Crystal & Space group & Functional & Result \\
\hline
AuMnZr2 & No. 123 & DFT (r2SCAN) & average QTAIM atomic volume of Zr 16.6 Å^3; average QTAIM atomic volume of Mn 19.6 Å^3; average QTAIM atomic volume of Au 24.6 Å^3 \\
Mn2AgCsI8 & No. 148 & r²SCAN+U+rVV10 & average QTAIM atomic volume of Cs 41.2 Å^3; average QTAIM atomic volume of Ag 19.1 Å^3; average QTAIM atomic volume of Mn 15.8 Å^3; average QTAIM atomic volume of I 46.3 Å^3 \\
C17H15BrOS & No. 4 & r²SCAN+rVV10 & average QTAIM atomic volume of C 10.4 Å^3; average QTAIM atomic volume of H 6.6 Å^3; average QTAIM atomic volume of O 13.8 Å^3; average QTAIM atomic volume of S 25.5 Å^3; average QTAIM atomic volume of Br 34.4 Å^3 \\
Mg3Ca & No. 63 & DFT (r2SCAN) & average QTAIM atomic volume of Ca 17.0 Å^3; average QTAIM atomic volume of Mg 30.1 Å^3 \\
Mg4TlLi3F12 & No. 204 & DFT (r2SCAN) & average QTAIM atomic volume of Li 3.4 Å^3; average QTAIM atomic volume of Tl 20.4 Å^3; average QTAIM atomic volume of Mg 4.5 Å^3; average QTAIM atomic volume of F 14.0 Å^3 \\
tetragonal CsN3 & I4/mcm & DFT (r2SCAN) & average QTAIM atomic volume of Cs 37.1 Å^3; average QTAIM atomic volume of N 16.6 Å^3 \\
C17H15NO4 & No. 1 & r²SCAN+rVV10 & average QTAIM atomic volume of C 10.2 Å^3; average QTAIM atomic volume of H 6.0 Å^3; average QTAIM atomic volume of O 16.2 Å^3; average QTAIM atomic volume of N 7.2 Å^3 \\
alamosite (lead metasilicate) & - & DFT (r2SCAN) & average QTAIM atomic volume of Pb 24.0 Å^3; average QTAIM atomic volume of Si 2.8 Å^3; average QTAIM atomic volume of O 15.9 Å^3 \\